Relaxed structures from a DFT study of OH adsorbed on Ir(111) precovered with 3.1 acac per nm²

They can include metastable forms and reference structures, such as a clean host or a free molecule. Learned potentials proposed many of the starting structures, and made any amorphous part.

A slab (C25H36Ir150O11), relaxed in rev-vdW-DF2 with the first 100 atoms held:
222
Lattice="13.643 0 0 -6.8215 11.8152 0 0 0 30" pbc="T T F"
Ir 1.364 0.788 6
Ir 4.093 0.788 6
Ir 6.821 0.788 6
Ir 9.55 0.788 6
Ir 12.279 0.788 6
Ir 0 3.151 6
Ir 2.729 3.151 6
Ir 5.457 3.151 6
Ir 8.186 3.151 6
Ir 10.914 3.151 6
Ir -1.364 5.514 6
Ir 1.364 5.514 6
Ir 4.093 5.514 6
Ir 6.822 5.514 6
Ir 9.55 5.514 6
Ir -2.729 7.877 6
Ir 0 7.877 6
Ir 2.729 7.877 6
Ir 5.457 7.877 6
Ir 8.186 7.877 6
Ir -4.093 10.24 6
Ir -1.364 10.24 6
Ir 1.364 10.24 6
Ir 4.093 10.24 6
Ir 6.822 10.24 6
Ir 0 0 8.228
Ir 2.729 0 8.228
Ir 5.457 0 8.228
Ir 8.186 0 8.228
Ir 10.914 0 8.228
Ir -1.364 2.363 8.228
Ir 1.364 2.363 8.228
Ir 4.093 2.363 8.228
Ir 6.822 2.363 8.228
Ir 9.55 2.363 8.228
Ir -2.729 4.726 8.228
Ir 0 4.726 8.228
Ir 2.729 4.726 8.228
Ir 5.457 4.726 8.228
Ir 8.186 4.726 8.228
Ir -4.093 7.089 8.228
Ir -1.364 7.089 8.228
Ir 1.364 7.089 8.228
Ir 4.093 7.089 8.228
Ir 6.821 7.089 8.228
Ir -5.457 9.452 8.228
Ir -2.729 9.452 8.228
Ir 0 9.452 8.228
Ir 2.729 9.452 8.228
Ir 5.457 9.452 8.228
Ir 0 1.575 10.456
Ir 2.729 1.575 10.456
Ir 5.457 1.575 10.456
Ir 8.186 1.575 10.456
Ir 10.914 1.575 10.456
Ir -1.364 3.938 10.456
Ir 1.364 3.938 10.456
Ir 4.093 3.938 10.456
Ir 6.822 3.938 10.456
Ir 9.55 3.938 10.456
Ir -2.729 6.301 10.456
Ir 0 6.301 10.456
Ir 2.729 6.301 10.456
Ir 5.457 6.301 10.456
Ir 8.186 6.301 10.456
Ir -4.093 8.665 10.456
Ir -1.364 8.665 10.456
Ir 1.364 8.665 10.456
Ir 4.093 8.665 10.456
Ir 6.821 8.665 10.456
Ir -5.457 11.027 10.456
Ir -2.729 11.027 10.456
Ir 0 11.027 10.456
Ir 2.729 11.027 10.456
Ir 5.457 11.027 10.456
Ir 1.364 0.788 12.684
Ir 4.093 0.788 12.684
Ir 6.821 0.788 12.684
Ir 9.55 0.788 12.684
Ir 12.279 0.788 12.684
Ir 0 3.151 12.684
Ir 2.729 3.151 12.684
Ir 5.457 3.151 12.684
Ir 8.186 3.151 12.684
Ir 10.914 3.151 12.684
Ir -1.364 5.514 12.684
Ir 1.364 5.514 12.684
Ir 4.093 5.514 12.684
Ir 6.822 5.514 12.684
Ir 9.55 5.514 12.684
Ir -2.729 7.877 12.684
Ir 0 7.877 12.684
Ir 2.729 7.877 12.684
Ir 5.457 7.877 12.684
Ir 8.186 7.877 12.684
Ir -4.093 10.24 12.684
Ir -1.364 10.24 12.684
Ir 1.364 10.24 12.684
Ir 4.093 10.24 12.684
Ir 6.822 10.24 12.684
Ir 0.007 0.011 14.924
Ir 5.45 -0.001 14.896
Ir 10.92 0.025 14.933
Ir 4.074 2.349 14.905
Ir 9.523 2.349 14.934
Ir 1.364 2.355 14.893
Ir 6.813 2.375 14.922
Ir 12.269 2.374 14.941
Ir -0.02 4.719 14.882
Ir 2.731 4.743 14.892
Ir 5.466 4.736 14.902
Ir 8.175 4.734 14.924
Ir 10.901 4.72 14.9
Ir -1.387 7.08 14.882
Ir 1.367 7.097 14.9
Ir 4.089 7.1 14.926
Ir 6.82 7.087 14.905
Ir 9.543 7.081 14.904
Ir -5.449 9.472 14.915
Ir -2.723 9.464 14.892
Ir -0.002 9.452 14.907
Ir 2.727 9.45 14.906
Ir 5.448 9.469 14.922
Ir -4.099 11.81 14.942
Ir 1.338 11.813 14.924
Ir 4.073 3.927 17.04
Ir 1.383 3.969 17.036
Ir -0.005 6.3 17.029
Ir 6.836 8.674 17.048
Ir 2.733 11.041 17.049
Ir 8.146 1.54 17.133
Ir 0.021 1.592 17.116
Ir 2.743 1.579 17.108
Ir 5.438 1.591 17.101
Ir 10.895 1.587 17.123
Ir 6.815 3.948 17.115
Ir 9.541 3.93 17.091
Ir -1.297 3.968 17.099
Ir 2.731 6.27 17.127
Ir 5.461 6.303 17.137
Ir 8.213 6.325 17.097
Ir -1.387 8.607 17.053
Ir 1.37 8.636 17.138
Ir -4.056 8.65 17.07
Ir 4.112 8.667 17.117
Ir 0.018 10.939 17.093
Ir -5.423 10.994 17.15
Ir 5.46 11.015 17.116
Ir -2.721 6.256 17.241
Ir -2.675 11.021 17.203
C 5.427 1.115 19.133
C 9.876 4.128 19.14
O -1.407 4.471 19.096
O -0.478 10.742 19.062
C -1.698 11.403 19.135
C 0.174 1.474 19.23
O 2.547 1.842 19.249
C -2.603 5.174 19.157
O 8.038 6.517 19.236
O -5.666 11.041 19.2
O 7.835 1.489 19.26
O 10.754 1.859 19.256
O 6.53 4.032 19.287
O 2.457 6.311 19.29
C 5.645 6.276 19.302
C 1.494 8.521 19.282
O 3.877 8.903 19.272
O 5.643 11.249 19.288
H 11.797 0.138 19.467
C 1.381 2.213 19.604
H 8.991 4.545 19.644
C 6.904 7.003 19.554
C 2.721 9.277 19.63
C 0.197 0.007 19.709
H 4.616 1.642 19.653
H -0.696 1.983 19.665
C 5.687 4.872 19.72
H 4.791 6.806 19.732
H 0.614 9.01 19.717
C 6.72 1.369 19.824
C 10.298 2.883 19.829
C 1.655 7.145 19.788
H -1.853 6.949 20.133
H -2.682 9.78 20.144
H 7.735 8.867 20.211
H 1.875 11.155 20.198
H -3.561 11.327 20.239
H 2.043 4.117 20.331
C -2.628 6.185 20.291
H -3.605 6.682 20.337
H 5.941 8.773 20.321
C -2.564 10.868 20.26
C 6.88 8.215 20.435
H 0.277 3.817 20.491
C 1.276 3.366 20.554
H 4.352 3.447 20.626
C 2.585 10.416 20.602
H 0.099 6.052 20.726
C 4.783 4.435 20.84
H 3.56 10.882 20.788
H 3.98 5.161 21.005
C 0.911 6.736 21.027
H -2.087 11.065 21.241
C -6.624 11.731 21.239
C 6.734 1.365 21.328
C 10.283 2.845 21.33
H -2.433 5.679 21.259
H 0.471 7.595 21.549
H 6.956 7.869 21.486
H 1.156 0.299 21.621
H 1.433 2.989 21.583
H 2.163 10.044 21.552
H 6.908 10.686 21.555
H 6.807 0.314 21.657
H 13.024 0.515 21.671
H 5.803 1.774 21.739
H 10.244 1.812 21.7
H 7.601 1.913 21.716
H 11.221 3.311 21.684
H 9.451 3.437 21.736
H 1.576 6.178 21.702
H 5.386 4.357 21.762

A slab (C25H36Ir150O11), relaxed in rev-vdW-DF2 with the first 100 atoms held:
222
Lattice="13.643 0 0 -6.8215 11.8152 0 0 0 30" pbc="T T F"
Ir 1.364 0.788 6
Ir 4.093 0.788 6
Ir 6.821 0.788 6
Ir 9.55 0.788 6
Ir 12.279 0.788 6
Ir 0 3.151 6
Ir 2.729 3.151 6
Ir 5.457 3.151 6
Ir 8.186 3.151 6
Ir 10.914 3.151 6
Ir -1.364 5.514 6
Ir 1.364 5.514 6
Ir 4.093 5.514 6
Ir 6.822 5.514 6
Ir 9.55 5.514 6
Ir -2.729 7.877 6
Ir 0 7.877 6
Ir 2.729 7.877 6
Ir 5.457 7.877 6
Ir 8.186 7.877 6
Ir -4.093 10.24 6
Ir -1.364 10.24 6
Ir 1.364 10.24 6
Ir 4.093 10.24 6
Ir 6.822 10.24 6
Ir 0 0 8.228
Ir 2.729 0 8.228
Ir 5.457 0 8.228
Ir 8.186 0 8.228
Ir 10.914 0 8.228
Ir -1.364 2.363 8.228
Ir 1.364 2.363 8.228
Ir 4.093 2.363 8.228
Ir 6.822 2.363 8.228
Ir 9.55 2.363 8.228
Ir -2.729 4.726 8.228
Ir 0 4.726 8.228
Ir 2.729 4.726 8.228
Ir 5.457 4.726 8.228
Ir 8.186 4.726 8.228
Ir -4.093 7.089 8.228
Ir -1.364 7.089 8.228
Ir 1.364 7.089 8.228
Ir 4.093 7.089 8.228
Ir 6.821 7.089 8.228
Ir -5.457 9.452 8.228
Ir -2.729 9.452 8.228
Ir 0 9.452 8.228
Ir 2.729 9.452 8.228
Ir 5.457 9.452 8.228
Ir 0 1.575 10.456
Ir 2.729 1.575 10.456
Ir 5.457 1.575 10.456
Ir 8.186 1.575 10.456
Ir 10.914 1.575 10.456
Ir -1.364 3.938 10.456
Ir 1.364 3.938 10.456
Ir 4.093 3.938 10.456
Ir 6.822 3.938 10.456
Ir 9.55 3.938 10.456
Ir -2.729 6.301 10.456
Ir 0 6.301 10.456
Ir 2.729 6.301 10.456
Ir 5.457 6.301 10.456
Ir 8.186 6.301 10.456
Ir -4.093 8.665 10.456
Ir -1.364 8.665 10.456
Ir 1.364 8.665 10.456
Ir 4.093 8.665 10.456
Ir 6.821 8.665 10.456
Ir -5.457 11.027 10.456
Ir -2.729 11.027 10.456
Ir 0 11.027 10.456
Ir 2.729 11.027 10.456
Ir 5.457 11.027 10.456
Ir 1.364 0.788 12.684
Ir 4.093 0.788 12.684
Ir 6.821 0.788 12.684
Ir 9.55 0.788 12.684
Ir 12.279 0.788 12.684
Ir 0 3.151 12.684
Ir 2.729 3.151 12.684
Ir 5.457 3.151 12.684
Ir 8.186 3.151 12.684
Ir 10.914 3.151 12.684
Ir -1.364 5.514 12.684
Ir 1.364 5.514 12.684
Ir 4.093 5.514 12.684
Ir 6.822 5.514 12.684
Ir 9.55 5.514 12.684
Ir -2.729 7.877 12.684
Ir 0 7.877 12.684
Ir 2.729 7.877 12.684
Ir 5.457 7.877 12.684
Ir 8.186 7.877 12.684
Ir -4.093 10.24 12.684
Ir -1.364 10.24 12.684
Ir 1.364 10.24 12.684
Ir 4.093 10.24 12.684
Ir 6.822 10.24 12.684
Ir 0.001 0.009 14.887
Ir 2.731 0.006 14.901
Ir 5.463 0.004 14.907
Ir 8.192 0.011 14.941
Ir -1.365 2.365 14.891
Ir 1.36 2.367 14.893
Ir 4.077 2.37 14.925
Ir 9.545 2.369 14.934
Ir -0.025 4.722 14.928
Ir 5.43 4.712 14.945
Ir 8.185 4.733 14.946
Ir 10.911 4.724 14.894
Ir 2.721 4.755 14.935
Ir -1.363 7.104 14.916
Ir 1.34 7.076 14.933
Ir 4.077 7.102 14.933
Ir 6.812 7.081 14.899
Ir 9.533 7.079 14.89
Ir 2.718 9.449 14.897
Ir 5.45 9.441 14.891
Ir 8.17 9.441 14.877
Ir -2.722 9.463 14.901
Ir -0.007 9.47 14.922
Ir 4.078 11.803 14.901
Ir 6.851 2.386 14.961
Ir -4.099 8.674 17.023
Ir -5.472 10.972 17.045
Ir 2.736 1.5 17.091
Ir 10.953 1.509 17.062
Ir 5.451 1.597 17.05
Ir -1.362 3.846 17.076
Ir 1.352 3.934 17.085
Ir 4.049 3.913 17.144
Ir -2.728 6.321 17.078
Ir -0.029 6.283 17.117
Ir 2.717 6.333 17.128
Ir 5.445 6.3 17.087
Ir 8.242 6.324 17.093
Ir -1.364 8.676 17.116
Ir 1.351 8.668 17.091
Ir 4.16 8.701 17.074
Ir -2.735 11.017 17.148
Ir 0.011 11.037 17.102
Ir 5.504 11.033 17.055
Ir 0.038 1.558 17.197
Ir 8.216 1.593 17.16
Ir 6.822 3.957 17.152
Ir 9.607 3.961 17.2
Ir 6.844 8.626 17.204
Ir 2.759 10.97 17.222
O -1.845 3.67 19.046
O 4.064 9.15 19.047
O 2.218 1.302 19.061
O 8.187 1.579 19.137
C 0.993 1.953 19.129
C 1.282 3.485 19.124
C 10.6 4.363 19.147
C -2.715 5.884 19.112
C 5.788 6.556 19.129
O 8.143 6.874 19.076
C 6.953 7.585 19.137
C 1.703 8.897 19.136
O -0.31 6.225 19.232
C 2.901 9.901 19.151
O 3.683 3.9 19.27
O 6.648 4.274 19.252
O 2.566 6.62 19.254
O -1.641 8.697 19.283
C -2.645 10.877 19.31
O -0.265 11.24 19.27
H 7.736 0.735 19.369
C -1.444 11.699 19.517
H 0.456 4.011 19.624
H -3.521 6.434 19.619
H 4.91 6.99 19.629
H 0.833 9.337 19.646
H -3.534 11.364 19.726
C 2.566 3.767 19.823
C 6.198 5.298 19.816
C -1.421 6.105 19.801
C 2.113 7.644 19.82
C -2.471 9.505 19.784
H -0.016 0.33 20.121
H 6.028 1.878 20.062
H 7.735 9.352 20.099
H 3.762 11.622 20.135
H 4.246 1.577 20.194
H 9.433 2.855 20.17
C 5.246 1.147 20.32
C 0.127 1.413 20.254
H -0.852 1.912 20.258
C 9.768 3.891 20.318
C 6.938 8.613 20.256
H 5.971 9.132 20.274
C 2.998 10.855 20.329
H 8.883 4.53 20.431
H 2.043 11.354 20.532
H -3.867 8.208 20.754
C -3.219 9.061 21.011
H 0.621 1.58 21.232
H 10.373 3.945 21.243
H 7.105 8.116 21.233
H 3.299 10.291 21.233
C 2.552 3.803 21.325
C 6.152 5.258 21.317
C -1.378 6.039 21.304
C 2.099 7.621 21.323
H 5.374 0.865 21.385
H -3.835 9.866 21.428
H -1.106 5.004 21.578
H 2.527 2.76 21.688
H 6.191 4.223 21.683
H 1.643 4.295 21.698
H 3.451 4.289 21.722
H 5.264 5.781 21.697
H 7.037 5.799 21.696
H 2.026 6.595 21.704
H -0.608 6.713 21.7
H 3.056 8.053 21.669
H 1.293 8.248 21.727
H -2.353 6.259 21.753
H -2.496 8.721 21.77

A slab (C25H36Ir150O11), relaxed in rev-vdW-DF2 with the first 100 atoms held:
222
Lattice="13.643 0 0 -6.8215 11.8152 0 0 0 30" pbc="T T F"
Ir 1.364 0.788 6
Ir 4.093 0.788 6
Ir 6.821 0.788 6
Ir 9.55 0.788 6
Ir 12.279 0.788 6
Ir 0 3.151 6
Ir 2.729 3.151 6
Ir 5.457 3.151 6
Ir 8.186 3.151 6
Ir 10.914 3.151 6
Ir -1.364 5.514 6
Ir 1.364 5.514 6
Ir 4.093 5.514 6
Ir 6.822 5.514 6
Ir 9.55 5.514 6
Ir -2.729 7.877 6
Ir 0 7.877 6
Ir 2.729 7.877 6
Ir 5.457 7.877 6
Ir 8.186 7.877 6
Ir -4.093 10.24 6
Ir -1.364 10.24 6
Ir 1.364 10.24 6
Ir 4.093 10.24 6
Ir 6.822 10.24 6
Ir 0 0 8.228
Ir 2.729 0 8.228
Ir 5.457 0 8.228
Ir 8.186 0 8.228
Ir 10.914 0 8.228
Ir -1.364 2.363 8.228
Ir 1.364 2.363 8.228
Ir 4.093 2.363 8.228
Ir 6.822 2.363 8.228
Ir 9.55 2.363 8.228
Ir -2.729 4.726 8.228
Ir 0 4.726 8.228
Ir 2.729 4.726 8.228
Ir 5.457 4.726 8.228
Ir 8.186 4.726 8.228
Ir -4.093 7.089 8.228
Ir -1.364 7.089 8.228
Ir 1.364 7.089 8.228
Ir 4.093 7.089 8.228
Ir 6.821 7.089 8.228
Ir -5.457 9.452 8.228
Ir -2.729 9.452 8.228
Ir 0 9.452 8.228
Ir 2.729 9.452 8.228
Ir 5.457 9.452 8.228
Ir 0 1.575 10.456
Ir 2.729 1.575 10.456
Ir 5.457 1.575 10.456
Ir 8.186 1.575 10.456
Ir 10.914 1.575 10.456
Ir -1.364 3.938 10.456
Ir 1.364 3.938 10.456
Ir 4.093 3.938 10.456
Ir 6.822 3.938 10.456
Ir 9.55 3.938 10.456
Ir -2.729 6.301 10.456
Ir 0 6.301 10.456
Ir 2.729 6.301 10.456
Ir 5.457 6.301 10.456
Ir 8.186 6.301 10.456
Ir -4.093 8.665 10.456
Ir -1.364 8.665 10.456
Ir 1.364 8.665 10.456
Ir 4.093 8.665 10.456
Ir 6.821 8.665 10.456
Ir -5.457 11.027 10.456
Ir -2.729 11.027 10.456
Ir 0 11.027 10.456
Ir 2.729 11.027 10.456
Ir 5.457 11.027 10.456
Ir 1.364 0.788 12.684
Ir 4.093 0.788 12.684
Ir 6.821 0.788 12.684
Ir 9.55 0.788 12.684
Ir 12.279 0.788 12.684
Ir 0 3.151 12.684
Ir 2.729 3.151 12.684
Ir 5.457 3.151 12.684
Ir 8.186 3.151 12.684
Ir 10.914 3.151 12.684
Ir -1.364 5.514 12.684
Ir 1.364 5.514 12.684
Ir 4.093 5.514 12.684
Ir 6.822 5.514 12.684
Ir 9.55 5.514 12.684
Ir -2.729 7.877 12.684
Ir 0 7.877 12.684
Ir 2.729 7.877 12.684
Ir 5.457 7.877 12.684
Ir 8.186 7.877 12.684
Ir -4.093 10.24 12.684
Ir -1.364 10.24 12.684
Ir 1.364 10.24 12.684
Ir 4.093 10.24 12.684
Ir 6.822 10.24 12.684
Ir 0.008 0.015 14.89
Ir 8.177 0.013 14.92
Ir 10.923 0.031 14.925
Ir -1.357 2.372 14.935
Ir 1.362 2.365 14.893
Ir 4.071 2.363 14.922
Ir 6.831 2.382 14.943
Ir 9.544 2.356 14.926
Ir -0.02 4.723 14.893
Ir 2.724 4.745 14.919
Ir 5.432 4.712 14.935
Ir 8.168 4.745 14.928
Ir 10.909 4.724 14.896
Ir -1.382 7.096 14.916
Ir 1.368 7.103 14.905
Ir 4.081 7.102 14.921
Ir 6.809 7.085 14.899
Ir 9.543 7.075 14.897
Ir 5.454 9.45 14.902
Ir 8.169 9.44 14.886
Ir -2.726 9.452 14.908
Ir -0.007 9.459 14.935
Ir 2.727 9.457 14.908
Ir -4.092 11.814 14.905
Ir -1.367 11.81 14.903
Ir 5.445 1.581 17.05
Ir 0 6.303 17.031
Ir -4.089 8.651 17.037
Ir 2.744 1.493 17.087
Ir 8.168 1.58 17.135
Ir 10.958 1.56 17.141
Ir 4.055 3.914 17.129
Ir 9.542 3.926 17.059
Ir -1.312 3.953 17.086
Ir 1.355 3.955 17.087
Ir 6.795 3.959 17.127
Ir 2.726 6.323 17.116
Ir 5.442 6.306 17.088
Ir 8.242 6.33 17.089
Ir -1.374 8.622 17.142
Ir 1.374 8.674 17.141
Ir 4.123 8.703 17.095
Ir -5.473 10.967 17.054
Ir -2.73 10.997 17.147
Ir 0.017 11.02 17.109
Ir 2.751 11.047 17.06
Ir 5.497 11.026 17.07
Ir 0.056 1.565 17.207
Ir -2.721 6.237 17.224
Ir 6.83 8.629 17.227
O 2.253 1.308 19.056
O 8.125 1.704 19.128
C 1.038 1.972 19.139
C 1.336 3.501 19.122
C 9.814 4.045 19.115
O -1.463 4.389 19.081
C 5.781 6.532 19.133
O 8.135 6.84 19.07
C 6.951 7.561 19.145
O 10.837 1.833 19.229
O 3.737 3.891 19.249
O 6.655 4.259 19.234
C -2.661 5.055 19.173
O 3.979 8.932 19.23
O 2.449 6.432 19.28
O -1.57 8.72 19.301
C 1.587 8.69 19.303
C -2.607 10.888 19.28
O -0.234 11.292 19.265
H 7.761 0.835 19.416
C -1.424 11.753 19.489
H 0.514 4.033 19.623
H 8.927 4.475 19.597
H 4.898 6.949 19.64
C 2.848 9.415 19.563
C 1.639 7.288 19.741
H 0.735 9.218 19.741
H -3.501 11.347 19.721
C 10.177 2.755 19.773
C 2.623 3.775 19.813
C 6.209 5.277 19.809
C -2.316 9.564 19.851
H -0.016 0.386 20.15
H 6.011 1.928 20.076
H 7.787 9.292 20.118
H 4.237 1.588 20.202
H 3.6 11.334 20.172
C 5.246 1.178 20.321
C 0.204 1.454 20.295
C -2.711 6.012 20.34
H -1.904 6.744 20.256
C 6.974 8.57 20.281
H 6.023 9.115 20.332
H -0.741 2.005 20.368
H -3.678 6.532 20.355
C 2.854 10.594 20.496
H 0.231 5.937 20.634
H 1.864 11.058 20.575
C 0.777 6.856 20.895
H -3.896 8.932 21.12
H 0.765 1.569 21.243
H 0.066 7.637 21.184
H 7.147 8.052 21.246
C -2.851 9.272 21.224
C 9.954 2.639 21.253
C 2.636 3.803 21.317
C 6.21 5.233 21.312
H -2.587 5.449 21.287
H 5.379 0.875 21.382
H 8.948 2.998 21.508
H 3.148 10.225 21.499
H 10.086 1.602 21.587
H 2.831 2.775 21.671
H 1.667 4.116 21.723
H 6.167 4.196 21.671
H 3.441 4.45 21.688
H 7.158 5.684 21.656
H 5.39 5.83 21.732
H -2.281 8.475 21.717
H 10.686 3.28 21.775
H 1.433 6.631 21.754
H -2.864 10.181 21.842

A slab (C25H35Ir150O10), relaxed in rev-vdW-DF2 with the first 100 atoms held:
220
Lattice="13.643 0 0 -6.8215 11.8152 0 0 0 30" pbc="T T F"
Ir 1.364 0.788 6
Ir 4.093 0.788 6
Ir 6.821 0.788 6
Ir 9.55 0.788 6
Ir 12.279 0.788 6
Ir 0 3.151 6
Ir 2.729 3.151 6
Ir 5.457 3.151 6
Ir 8.186 3.151 6
Ir 10.914 3.151 6
Ir -1.364 5.514 6
Ir 1.364 5.514 6
Ir 4.093 5.514 6
Ir 6.822 5.514 6
Ir 9.55 5.514 6
Ir -2.729 7.877 6
Ir 0 7.877 6
Ir 2.729 7.877 6
Ir 5.457 7.877 6
Ir 8.186 7.877 6
Ir -4.093 10.24 6
Ir -1.364 10.24 6
Ir 1.364 10.24 6
Ir 4.093 10.24 6
Ir 6.822 10.24 6
Ir 0 0 8.228
Ir 2.729 0 8.228
Ir 5.457 0 8.228
Ir 8.186 0 8.228
Ir 10.914 0 8.228
Ir -1.364 2.363 8.228
Ir 1.364 2.363 8.228
Ir 4.093 2.363 8.228
Ir 6.822 2.363 8.228
Ir 9.55 2.363 8.228
Ir -2.729 4.726 8.228
Ir 0 4.726 8.228
Ir 2.729 4.726 8.228
Ir 5.457 4.726 8.228
Ir 8.186 4.726 8.228
Ir -4.093 7.089 8.228
Ir -1.364 7.089 8.228
Ir 1.364 7.089 8.228
Ir 4.093 7.089 8.228
Ir 6.821 7.089 8.228
Ir -5.457 9.452 8.228
Ir -2.729 9.452 8.228
Ir 0 9.452 8.228
Ir 2.729 9.452 8.228
Ir 5.457 9.452 8.228
Ir 0 1.575 10.456
Ir 2.729 1.575 10.456
Ir 5.457 1.575 10.456
Ir 8.186 1.575 10.456
Ir 10.914 1.575 10.456
Ir -1.364 3.938 10.456
Ir 1.364 3.938 10.456
Ir 4.093 3.938 10.456
Ir 6.822 3.938 10.456
Ir 9.55 3.938 10.456
Ir -2.729 6.301 10.456
Ir 0 6.301 10.456
Ir 2.729 6.301 10.456
Ir 5.457 6.301 10.456
Ir 8.186 6.301 10.456
Ir -4.093 8.665 10.456
Ir -1.364 8.665 10.456
Ir 1.364 8.665 10.456
Ir 4.093 8.665 10.456
Ir 6.821 8.665 10.456
Ir -5.457 11.027 10.456
Ir -2.729 11.027 10.456
Ir 0 11.027 10.456
Ir 2.729 11.027 10.456
Ir 5.457 11.027 10.456
Ir 1.364 0.788 12.684
Ir 4.093 0.788 12.684
Ir 6.821 0.788 12.684
Ir 9.55 0.788 12.684
Ir 12.279 0.788 12.684
Ir 0 3.151 12.684
Ir 2.729 3.151 12.684
Ir 5.457 3.151 12.684
Ir 8.186 3.151 12.684
Ir 10.914 3.151 12.684
Ir -1.364 5.514 12.684
Ir 1.364 5.514 12.684
Ir 4.093 5.514 12.684
Ir 6.822 5.514 12.684
Ir 9.55 5.514 12.684
Ir -2.729 7.877 12.684
Ir 0 7.877 12.684
Ir 2.729 7.877 12.684
Ir 5.457 7.877 12.684
Ir 8.186 7.877 12.684
Ir -4.093 10.24 12.684
Ir -1.364 10.24 12.684
Ir 1.364 10.24 12.684
Ir 4.093 10.24 12.684
Ir 6.822 10.24 12.684
Ir 0.003 0.01 14.89
Ir 2.732 0.008 14.903
Ir 5.461 0.004 14.911
Ir 8.187 0 14.907
Ir -1.359 2.363 14.896
Ir 1.362 2.368 14.895
Ir 4.076 2.37 14.931
Ir 6.83 2.399 14.933
Ir 9.559 2.38 14.897
Ir -2.73 4.727 14.896
Ir -0.024 4.724 14.931
Ir 5.43 4.716 14.947
Ir 8.186 4.734 14.947
Ir 2.722 4.757 14.939
Ir -1.364 7.104 14.922
Ir 1.339 7.076 14.937
Ir 4.076 7.105 14.938
Ir 6.811 7.081 14.9
Ir 9.534 7.078 14.894
Ir 5.449 9.442 14.894
Ir 8.171 9.44 14.881
Ir -2.722 9.461 14.903
Ir -0.01 9.468 14.922
Ir 2.719 9.451 14.9
Ir 4.082 11.803 14.898
Ir -4.096 8.673 17.028
Ir -5.469 10.973 17.049
Ir 2.744 1.501 17.092
Ir 10.926 1.516 17.062
Ir 5.481 1.603 17.06
Ir 8.233 1.575 17.078
Ir -1.361 3.843 17.077
Ir 1.355 3.936 17.089
Ir 4.057 3.912 17.149
Ir -2.735 6.313 17.087
Ir -0.033 6.285 17.124
Ir 2.717 6.34 17.133
Ir 5.447 6.298 17.089
Ir 8.239 6.322 17.094
Ir -1.363 8.679 17.119
Ir 1.353 8.674 17.09
Ir 4.158 8.709 17.084
Ir -2.725 11.019 17.14
Ir 5.505 11.038 17.055
Ir 0.034 11.065 17.101
Ir 0.051 1.557 17.197
Ir 6.837 3.932 17.165
Ir 9.598 3.927 17.212
Ir 6.842 8.625 17.205
Ir 2.741 11.002 17.224
O -1.832 3.66 19.049
O 2.237 1.313 19.064
C 1.007 1.954 19.13
C 1.286 3.488 19.127
C 10.595 4.324 19.136
C -2.742 5.851 19.123
C 5.781 6.556 19.132
O 8.136 6.872 19.077
C 6.948 7.585 19.138
C 1.698 8.917 19.133
O 4.052 9.204 19.06
C 2.878 9.938 19.141
O -0.337 6.229 19.242
O 3.687 3.904 19.275
O 6.649 4.278 19.274
O 2.564 6.639 19.259
O -1.633 8.744 19.28
C -2.554 10.969 19.302
O -0.164 11.293 19.252
C -1.319 11.75 19.537
H 0.457 4.009 19.628
H -3.554 6.393 19.632
H 4.904 6.994 19.63
H 0.821 9.346 19.639
H -3.425 11.479 19.726
C 2.568 3.773 19.827
C 6.189 5.303 19.827
C -1.447 6.092 19.811
C 2.12 7.669 19.821
C -2.438 9.585 19.769
H 0.007 0.324 20.119
H 9.543 2.729 20.136
H 7.722 9.357 20.097
H 3.785 11.617 20.138
H 4.453 1.681 20.236
H 6.248 1.857 20.163
C 0.144 1.407 20.254
H -0.838 1.901 20.258
C 9.757 3.798 20.287
C 6.931 8.612 20.257
H 5.961 9.125 20.28
C 2.922 10.948 20.275
H 2 11.543 20.301
C 5.415 1.175 20.383
H 8.809 4.344 20.354
H -3.841 8.271 20.712
C -3.23 9.15 20.972
H 0.636 1.575 21.232
H 10.309 3.91 21.24
H 7.106 8.116 21.233
H 3.042 10.428 21.246
C 2.551 3.817 21.329
C 6.134 5.275 21.329
C -1.41 6.042 21.314
C 2.116 7.658 21.325
H -3.883 9.948 21.345
H 5.483 0.861 21.444
H -1.197 4.997 21.602
H 2.519 2.775 21.695
H 6.14 4.243 21.704
H 1.644 4.316 21.697
H 3.452 4.299 21.726
H 5.26 5.826 21.704
H 7.034 5.792 21.707
H 2.114 6.633 21.715
H -0.606 6.678 21.706
H 1.268 8.232 21.724
H 3.039 8.161 21.662
H -2.374 6.321 21.756
H -2.53 8.852 21.769
